Computed values

| crystal | system | functional | interatomic distance d_B–O from the defect B, averaged over 2 adjacent O atoms [Å] |
|---|---|---|---|
| zircon-type hafnium orthosilicate | complex of a B dopant on a Si site and a La dopant on a Hf site, charge 0, Cs symmetry | HSE06 at r2SCAN's lattice | 1.375 |